{"formula": "Tl₂CdGeS₄", "sg": "I4̄2m", "xc": "r²SCAN", "volume per atom [Å^3/atom]": 25.2}
{"formula": "ordered Ba₀.₅Sr₀.₅O", "sg": "P4/mmm", "xc": "GGA-PBEsol", "volume per atom [Å^3/atom]": 18.9}